{"compound": "Zr3RuO", "space_group": "Cmcm", "system": "(110) surface, 9.4 Å film", "method": "PBEsol+DMFT", "largest lasting moment of a d shell in the paramagnet [μB]": 0.088, "largest instantaneous moment of a d shell [μB]": 1.520, "mass enhancement of the quasiparticles": 1.027}
{"compound": "CaCoGe2Ni", "space_group": "No. 119", "system": "iron-for-cobalt substitution, 1 out of 5", "method": "PBEsol+DMFT", "largest lasting moment of a d shell in the paramagnet [μB]": 0.705, "largest instantaneous moment of a d shell [μB]": 1.871}
{"compound": "NbPd2", "space_group": "No. 71", "method": "PBEsol+DMFT", "largest lasting moment of a d shell in the paramagnet [μB]": 0.098, "largest instantaneous moment of a d shell [μB]": 1.758}
{"compound": "Co2FeNi4Pt", "space_group": "No. 99", "method": "PBEsol+DMFT", "largest lasting moment of a d shell in the paramagnet [μB]": 2.471, "largest instantaneous moment of a d shell [μB]": 2.725}
{"compound": "trimanganese silicide", "space_group": "No. 225", "system": "germanium-for-silicon substitution, 1 out of 8", "method": "PBEsol+DMFT", "remark": "doubtful: the result may owe much to the strain of another method's geometry", "largest lasting moment of a d shell in the paramagnet [μB]": 2.428, "largest instantaneous moment of a d shell [μB]": 2.845}
{"compound": "(110)-oriented Al2Co5Ti3 surface", "space_group": "No. 123", "system": "4.1 Å slab", "method": "PBEsol+DMFT", "largest lasting moment of a d shell in the paramagnet [μB]": 0.219, "largest instantaneous moment of a d shell [μB]": 1.624, "mass enhancement of the quasiparticles": 1.315}
{"compound": "MnNa2NiO4", "space_group": "No. 10", "system": "neutral vacant manganese site, 32-site supercell", "method": "PBEsol+DMFT", "largest lasting moment of a d shell in the paramagnet [μB]": 2.933, "largest instantaneous moment of a d shell [μB]": 3.130}
{"compound": "AlIr2TiY", "space_group": "No. 119", "method": "PBEsol+DMFT", "largest lasting moment of a d shell in the paramagnet [μB]": 0.110, "largest instantaneous moment of a d shell [μB]": 1.567, "mass enhancement of the quasiparticles": 1.044}